DFT results

We ran LDA on ordered NbS1.5Te0.5 (P3m1) and found that its theoretical band gap is 0.00 eV.